Relaxed structures from a DFT study of Sc on Zr's site next to interstitial H in ZrO2 (P21/c)

They can include metastable forms, forms that only their symmetry keeps from distorting, and reference structures, such as a clean host or a free molecule. Many lattices were held, and may come from another functional. Learned potentials proposed many of the starting structures, and made any amorphous part.

A supercell with the defect (1 H, 96 O, 1 Sc and 47 Zr atoms, charge -1, net moment 1 μB), relaxed in HSE06:
145
Lattice="-4.2917 -10.4497 -5.2508 4.2917 -10.4497 5.2508 -11.1685 5.2249 5.2802" pbc="T T T"
Zr -3.389 -10.224 -3.717
O -4.952 -9.102 -2.739
O -4.499 -11.797 -2.495
O -4.488 -6.566 -2.498
O -2.636 -14.78 -1.835
O -2.625 -9.561 -1.817
O -7.775 -9.548 -1.819
O -2.606 -4.337 -1.836
Zr -6.06 -10.667 -1.511
Zr -6.054 -5.446 -1.5
Zr -3.809 -13.281 -1.098
Zr -8.972 -8.057 -1.081
Zr -3.81 -8.035 -1.07
O -2.115 -17.385 -0.784
O -7.255 -12.157 -0.774
O -2.097 -12.178 -0.792
O -2.057 -6.96 -0.816
O -12.414 -6.947 -0.779
O -7.279 -6.935 -0.784
O -0.231 -19.628 -0.117
O -5.383 -14.392 -0.101
O -0.232 -14.412 -0.123
O -10.543 -9.18 -0.105
O -5.384 -9.177 -0.115
O -0.216 -9.215 -0.126
O -10.541 -3.957 -0.113
O -5.428 -3.921 -0.115
O -0.248 -3.947 -0.128
O -4.918 -11.709 0.133
O -10.093 -6.495 0.144
O -4.958 -6.484 0.111
O -3.052 -13.955 0.807
O -8.208 -8.732 0.809
O -3.069 -8.671 0.829
O -13.36 -3.508 0.822
O -8.226 -3.489 0.815
O -3.038 -3.542 0.794
Zr -1.234 -7.617 1.042
Zr -1.343 -18.065 1.109
Zr -6.492 -12.824 1.118
Zr -1.33 -12.847 1.113
Zr -11.666 -7.625 1.121
Zr -6.484 -7.604 1.106
Zr -11.641 -2.391 1.112
Zr -6.494 -2.387 1.112
Zr -1.366 -2.389 1.101
H -2.189 -5.212 1.236
Zr 0.913 -15.459 1.528
Zr -9.404 -10.223 1.544
Zr -4.225 -10.202 1.527
Zr 0.919 -10.24 1.532
Zr -9.4 -5.007 1.542
Zr 0.859 -5.04 1.515
Zr -4.251 0.225 1.537
Zr -4.24 -15.452 1.551
Sc -4.416 -4.961 1.567
O -2.535 -16.572 1.85
O -7.689 -11.334 1.85
O -2.518 -11.331 1.824
O -7.692 -6.119 1.837
O -2.537 -5.966 1.753
O -7.678 -0.873 1.832
O -2.54 -0.887 1.844
O -12.85 -6.122 1.858
O -5.813 -14.328 2.517
O -0.655 -14.344 2.513
O -10.975 -9.111 2.524
O -5.812 -9.105 2.514
O -0.629 -9.125 2.518
O -10.973 -3.886 2.518
O -0.703 -3.892 2.515
O -5.815 1.354 2.513
O -5.886 -3.844 2.55
O -10.492 -1.35 2.721
O -5.363 -17.015 2.767
O -10.513 -11.792 2.777
O -5.358 -11.79 2.755
O -0.202 -11.812 2.758
O -10.518 -6.576 2.772
O -5.381 -6.571 2.764
O -0.233 -6.565 2.769
O -5.349 -1.328 2.763
O -8.64 -14.786 3.447
O -3.488 -14.782 3.439
O -8.639 -9.554 3.44
O -3.485 -9.563 3.435
O 1.691 -9.549 3.422
O -8.643 -4.362 3.434
O -8.635 0.888 3.433
O -3.511 -4.323 3.47
Zr -6.926 -15.895 3.743
Zr -12.091 -10.676 3.746
Zr -6.92 -10.667 3.736
Zr -1.76 -10.671 3.729
Zr -6.925 -5.442 3.744
Zr -12.045 -0.23 3.741
Zr -6.923 -0.228 3.744
Zr -12.078 -5.453 3.752
Zr -1.792 -5.395 3.786
Zr -4.684 -8.053 4.149
Zr 0.467 -8.061 4.144
Zr -9.836 -13.282 4.177
Zr -4.677 -13.277 4.161
Zr 0.479 -13.316 4.183
Zr -9.834 -8.062 4.178
Zr -9.827 -2.84 4.157
Zr -4.681 -2.839 4.168
Zr -9.834 2.38 4.182
O -2.953 -6.951 4.411
O -8.073 -1.758 4.448
O -8.119 -12.17 4.469
O -2.968 -12.162 4.457
O 2.176 -12.159 4.467
O -8.121 -6.947 4.483
O -6.243 -9.18 5.141
O -1.099 -9.171 5.136
O -6.238 -3.968 5.166
O -10.765 -1.297 5.312
O -10.946 -11.724 5.403
O -5.787 -11.714 5.371
O -0.634 -11.707 5.387
O -10.937 -6.511 5.408
O -5.784 -6.499 5.396
O -0.649 -6.479 5.397
O -5.785 -1.262 5.403
O -10.948 3.959 5.405
O 1.235 -8.729 6.049
O -9.064 -8.738 6.068
O -3.916 -8.712 6.052
O -9.058 -3.526 6.064
O -3.917 -3.491 6.082
O -9.083 1.714 6.067
Zr -7.35 -7.618 6.373
Zr -2.201 -7.617 6.359
Zr -7.358 -2.393 6.372
Zr -5.101 -10.227 6.783
Zr -5.11 -5 6.796
O -8.545 -11.349 7.096
O -8.543 -6.132 7.119
O -3.387 -6.109 7.079
O -8.561 -0.921 7.115
O -6.667 -9.11 7.771
O -6.673 -3.881 7.786
O -6.215 -6.57 8.026
Zr -7.781 -5.451 9.012
